Computed values

| compound | space group | case | method | remark | result |
|---|---|---|---|---|---|
| NaMnH3 | No. 221 | - | r²SCAN | not the ground state; doubtful | harmonic average of the effective mass of holes over crystal directions 1.109 m_0 |
| B8 barium monoxide | - | - | LDA | doubtful | harmonic average of the effective mass of holes over crystal directions 1.096 m_0 |
| ordered MoS0.5Se1.5 | - | freestanding sheet, biaxial strain ε_∥ = +0.8% | GFN1-xTB (tight binding) | - | harmonic average of the effective mass of holes over crystal directions 1.729 m_0; E_strain 1.239 meV per atom; mean in-plane 2D stress (positive = tensile) 0.759 N/m |
| SnGe2N4 | No. 74 | biaxially strained by +1% in the (001) plane | LDA | - | harmonic average of the effective mass of holes over crystal directions 0.733 m_0 |
| LuIn2AlO6 | No. 146 | - | r²SCAN | doubtful | harmonic average of the effective mass of holes over crystal directions 2.774 m_0 |
| WMo2S4Se2 | No. 8 | -0.75% [010] uniaxial strain | GFN1-xTB (tight binding) | - | harmonic average of the effective mass of holes over crystal directions 1.289 m_0 |
| Li2O | Fm-3m | at 6 GPa | r²SCAN | doubtful | harmonic average of the effective mass of holes over crystal directions 1.412 m_0 |
| Li4SrN2 | No. 141 | biaxially strained by -1.5% in the (001) plane | PBEsol+D3(BJ) | doubtful | harmonic average of the effective mass of holes over crystal directions 3.863 m_0 |
| Y2Sc2InN5 | R3m | +1% biaxial strain in the (0001) plane | GGA-PBEsol | - | harmonic average of the effective mass of holes over crystal directions 0.608 m_0; E_strain 3.187 meV per atom; average in-plane stress (tensile positive) 4.010 GPa |
| ScInN2 | R-3m | at 8 GPa | GGA-PBEsol | - | harmonic average of the effective mass of holes over crystal directions 0.395 m_0 |
| yttrium niobate (YNbO4) | No. 4 | (001) biaxial strain, ε_∥ = -3%, ε_⊥ = 0 | GGA-PBEsol | - | harmonic average of the effective mass of holes over crystal directions 2.303 m_0; E_strain 30.90 meV per atom; average in-plane stress (tensile positive) -14.34 GPa |
| As4Se4BrClI2 | - | sheet, +2.25% uniaxial strain along a shortest lattice vector, other dimensions held | TPSS | - | harmonic average of the effective mass of holes over crystal directions 1.116 m_0 |
| InGaAlN3 | No. 36 | biaxially strained by +1.5% in the (010) plane | PW91 | doubtful | harmonic average of the effective mass of holes over crystal directions 0.507 m_0 |
| ordered Mg0.25Cd0.25Zn0.5Te | No. 6 | - | GGA-PBEsol | - | harmonic average of the effective mass of holes over crystal directions 0.254 m_0 |
| Cu2ScAlO4 | No. 164 | - | r²SCAN+rVV10 | doubtful | harmonic average of the effective mass of holes over crystal directions 2.066 m_0 |
| AlGa4PAs4 | Cm | - | GGA-PBE | - | harmonic average of the effective mass of holes over crystal directions 0.114 m_0 |